Task: estimate the DFT (r2SCAN) result for an O atom (bonded to 2 In and 1 Ga; 2.99 Å from the defect) at an O vacancy holding one H (charge +1; as H on metal; the missing O was bonded to 2 In and 2 Ga; nearest metals Ga at 2.0 Å, In at 2.0 Å, In at 2.2 Å, Ga at 2.5 Å and Ga at 3.7 Å) in a-In-Ga-O (cation ratio In:Ga = 2:1) (remark: not checked against measurements; a learned potential made the glass; without the cell's charged background, about 0.2 eV higher per unit of positive charge; with the core hole its sign may differ).
Answer: initial-state O 1s binding-energy shift (relative to its element's mean in the defect-free film) -0.59 eV and initial-state O 1s binding-energy shift (relative to the same atom without the defect) 0.08 eV

Q: What does DFT (r2SCAN) give for an O atom (bonded to 2 Ga and 1 Zn; 3.13 Å from the defect) at an O vacancy holding one H (charge -1; as H on metal; the missing O was bonded to 2 Ga and 1 Zn; nearest metals Zn at 1.7 Å, Ga at 1.7 Å, Ga at 2.1 Å, Zn at 3.4 Å and Ga at 3.5 Å) in a-Ga-Zn-O (cation ratio Ga:Zn = 1:1) (remark: not checked against measurements; a learned potential made the glass; metals trap two of the electrons; without the cell's charged background, about 0.2 eV higher per unit of positive charge; with the core hole its sign may differ)?
A: The initial-state O 1s binding-energy shift (relative to its element's mean in the defect-free film) is 0.21 eV and the initial-state O 1s binding-energy shift (relative to the same atom without the defect) is 0.01 eV.

Task: estimate the DFT (r2SCAN) result for an O atom (bonded to 3 In; 3.41 Å from the defect) at an O vacancy (charge +2; the missing O was bonded to 2 Ga; nearest metals Ga at 2.2 Å, Ga at 2.7 Å, Ga at 2.9 Å, In at 3.4 Å and In at 3.5 Å) in a-In-Ga-O (cation ratio In:Ga = 1:2) (remark: not checked against measurements; a learned potential made the glass; without the cell's charged background, about 0.2 eV higher per unit of positive charge; with the core hole its sign may differ).
Answer: initial-state O 1s binding-energy shift (relative to its element's mean in the defect-free film) -0.39 eV and initial-state O 1s binding-energy shift (relative to the same atom without the defect) 0.04 eV

Q: What does DFT (r2SCAN) give for an O atom (bonded to 1 In, 2 Ga and 1 Zn; 3.01 Å from the defect) at an O vacancy (charge 0; the missing O was bonded to 2 In and 1 Ga; nearest metals Ga at 1.5 Å, In at 1.7 Å, In at 2.5 Å, Ga at 2.8 Å and Zn at 3.1 Å) in amorphous In-Ga-Zn-O (In:Ga:Zn = 2:3:1) (remark: not checked against measurements; a learned potential made the glass; with the core hole its sign may differ)?
A: The initial-state O 1s binding-energy shift (relative to its element's mean in the defect-free film) is 0.96 eV and the initial-state O 1s binding-energy shift (relative to the same atom without the defect) is -0.09 eV.

Q: What does DFT (r2SCAN) give for an O atom (bonded to 3 Ga; 2.69 Å from the defect) at interstitial H (charge +1; as a hydroxyl; nearest metals Ga at 2.4 Å, In at 2.7 Å, Ga at 3.0 Å, Zn at 3.1 Å and Ga at 3.4 Å) in amorphous In-Ga-Zn oxide (In:Ga:Zn = 1:4:1) (remark: not checked against measurements; a learned potential made the glass; without the cell's charged background, about 0.2 eV higher per unit of positive charge; with the core hole its sign may differ)?
A: The initial-state O 1s binding-energy shift (relative to its element's mean in the defect-free film) is -0.23 eV and the initial-state O 1s binding-energy shift (relative to the same atom without the defect) is 0.12 eV.

Q: What does DFT (r2SCAN) give for an O atom (bonded to 2 In and 2 Ga; to 1 In and 2 Ga without the defect; 2.59 Å from the defect) at interstitial H (charge -1; as H on metal; nearest metals Ga at 1.6 Å, In at 2.0 Å, Ga at 2.7 Å, In at 2.7 Å and Ga at 3.3 Å) in a-In-Ga-O (cation ratio In:Ga = 1:1) (remark: not checked against measurements; a learned potential made the glass; usually not the lowest form at this charge; without the cell's charged background, about 0.2 eV higher per unit of positive charge; with the core hole its sign may differ)?
A: The initial-state O 1s binding-energy shift (relative to its element's mean in the defect-free film) is 0.20 eV and the initial-state O 1s binding-energy shift (relative to the same atom without the defect) is 0.19 eV.

Q: What does DFT (r2SCAN) give for an O atom (bonded to 1 In and 2 Ga; 2.18 Å from the defect) at an O vacancy (charge 0; the missing O was bonded to 4 Ga; nearest metals Ga at 1.9 Å, Ga at 1.9 Å, Ga at 2.4 Å, Ga at 2.8 Å and Ga at 3.1 Å) in a-In-Ga-O (cation ratio In:Ga = 1:5) (remark: not checked against measurements; a learned potential made the glass; includes a lasting rearrangement of the glass; with the core hole its sign may differ)?
A: The initial-state O 1s binding-energy shift (relative to its element's mean in the defect-free film) is -0.35 eV and the initial-state O 1s binding-energy shift (relative to the same atom without the defect) is -0.07 eV.

Task: estimate the DFT (r2SCAN) result for an O atom (neighbours Ga at 1.81 Å (which has 4 O), Ga at 1.87 Å (5 O), Ga at 2.03 Å (6 O); 3.82 Å from the defect) at interstitial H (charge -1; as H on metal; nearest metals Ga at 1.6 Å, Ga at 1.8 Å, Ga at 2.8 Å, Ga at 2.8 Å and Ga at 3.0 Å) in amorphous Ga2O3 (remark: not checked against measurements; a learned potential made the glass; usually not the lowest form at this charge; includes a lasting rearrangement of the glass; without the cell's charged background, about 0.2 eV higher per unit of positive charge; with the core hole its sign may differ).
Answer: initial-state O 1s binding-energy shift (relative to its element's mean in the defect-free film) 0.28 eV and initial-state O 1s binding-energy shift (relative to the same atom without the defect) -0.21 eV

Q: What does DFT (r2SCAN) give for an O atom (neighbours Ga at 1.81 Å (which has 4 O), Ga at 1.88 Å (4 O), Ga at 1.88 Å (5 O)) in a-Ga-Zn-O (cation ratio Ga:Zn = 5:1) (defect-free, quenched sample 5) (remark: not checked against measurements; a learned potential made the glass)?
A: The initial-state O 1s binding-energy shift (relative to its element's mean in the defect-free film) is -0.02 eV.

Task: estimate the DFT (r2SCAN) result for an O atom (bonded to 3 In; 3.10 Å from the defect) at an O vacancy holding one H (charge -1; as H on metal; the missing O was bonded to 4 In; nearest metals In at 2.0 Å, In at 2.5 Å, In at 2.5 Å, Ga at 2.7 Å and In at 3.2 Å) in amorphous In-Ga-Zn-O (In:Ga:Zn = 10:1:1) (remark: not checked against measurements; a learned potential made the glass; it may ionize in a larger cell; metals trap two of the electrons, and in HSE06 such forms are almost never as stable as charge +1; includes a lasting rearrangement of the glass; without the cell's charged background, about 0.2 eV higher per unit of positive charge; with the core hole its sign may differ).
Answer: initial-state O 1s binding-energy shift (relative to its element's mean in the defect-free film) -0.10 eV and initial-state O 1s binding-energy shift (relative to the same atom without the defect) -0.20 eV